| crystal | symmetry | case | functional | remark | result |
|---|---|---|---|---|---|
| Ru2C | Pnnm, no. 58 | - | MACE-MPA-0 (machine-learned potential) | doubtful: it relaxed to a cell whose proportions differ from the given one's by over 8% | lowest optical phonon at the zone centre (negative if imaginary) 78.68 cm⁻¹ |
| Ge2N2O | I4/mmm, no. 139 | - | LDA | - | lowest optical phonon at the zone centre (negative if imaginary) 36.29 cm⁻¹ |
| Sn2Mg4BaSi | P4/mmm, no. 123 | keeping the BaMg4Ge2Si lattice | HSE06 | - | lowest optical phonon at the zone centre (negative if imaginary) 55.89 cm⁻¹ |
| SnSr4Te5 | I4/mmm, no. 139 | +1.5% [001] uniaxial strain, lateral dimensions fixed | PBEsol | - | lowest optical phonon at the zone centre (negative if imaginary) -53.21 cm⁻¹ |
| PdAu5 | R32, no. 155 | - | PBEsol | - | lowest optical phonon at the zone centre (negative if imaginary) 45.57 cm⁻¹ |
| Ta4Ti2N3 | Cm, no. 8 | - | PET-OMAD-S (machine-learned potential) | - | lowest optical phonon at the zone centre (negative if imaginary) 114.5 cm⁻¹ |
| ZnMg3O | Pm-3m, no. 221 | - | HSE06 | - | lowest optical phonon at the zone centre (negative if imaginary) 146.3 cm⁻¹ |
| GeSi5C6 | P3m1, no. 156 | - | PBEsol | - | lowest optical phonon at the zone centre (negative if imaginary) 118.8 cm⁻¹; mean lattice thermal conductivity at 300 K 212.3 W/(m K); lattice thermal conductivity across the c axis at 300 K 265.3 W/(m K); mean lattice thermal conductivity at 300 K with a single isotope of each element 268.6 W/(m K) |
| EuMg2As2 | P-3m1, no. 164 | biaxially strained by -1% in the (0001) plane | HSE06 | - | lowest optical phonon at the zone centre (negative if imaginary) 95.79 cm⁻¹ |
| MgScHf | P4/nmm | - | MACE-MPA-0 (machine-learned potential) | - | lowest optical phonon at the zone centre (negative if imaginary) 64.02 cm⁻¹ |
| SnCaP2O8 | C2/m, no. 12 | - | MACE-MPA-0 (machine-learned potential) | - | lowest optical phonon at the zone centre (negative if imaginary) 76.26 cm⁻¹ |
| Cs2LiAlF6 | P-3m1 | - | r²SCAN | - | lowest optical phonon at the zone centre (negative if imaginary) 48.81 cm⁻¹; mean electronic relative permittivity 2.115; long-wavelength refractive index (mean over directions) 1.454; birefringence (extraordinary less ordinary index) -0.014 |